| Compound | Space group | Functional | Largest altermagnetic splitting between spin-up and spin-down bands [eV] | E(lowest non-altermagnetic order) − E(lowest altermagnetic order) [meV per magnetic atom] |
|---|---|---|---|---|
| molybdenum bromide (MoBr3) | P6_3/mcm, #193 | r²SCAN+rVV10 | 0.07 | 0.0 |